Compound  Space group  Method  Result
SrLaZnTaO6  P21  HSE06  calculated least direct gap 5.66 eV
MoNb₂Na₂O₆  #20  HSE06  calculated least direct gap 1.97 eV
Sn₂HfMg₂Se₈  #19  HSE06  calculated least direct gap 1.51 eV
Ga₂Ca₃As₂Te₂  #166  HSE06  calculated least direct gap 0.44 eV; calculated band gap with spin-orbit coupling 0.38 eV
Ta₃LaO₉  #176  HSE06  calculated least direct gap 5.48 eV
NbLi₂NaSi₄O₁₂  #5  HSE06  calculated least direct gap 6.07 eV
ZrHfO₂Se₂  #4  HSE06  calculated least direct gap 3.71 eV
InNaH₄  #63  HSE06  calculated least direct gap 5.62 eV; calculated band gap with spin-orbit coupling 5.21 eV
SnCd₃P₂Se₂  #115  HSE06  calculated least direct gap 0.91 eV; calculated band gap with spin-orbit coupling 0.85 eV
NaLa2CoO6  P21/c  HSE06  calculated least direct gap 2.23 eV
Lu2MgHfO6  R-3  HSE06  calculated least direct gap 6.18 eV
TlIn₃O₈H₅F  #31  HSE06+D3  calculated least direct gap 2.49 eV; calculated band gap with spin-orbit coupling 2.46 eV; density 6.34 g/cm³; energy above competing phases 16 meV/atom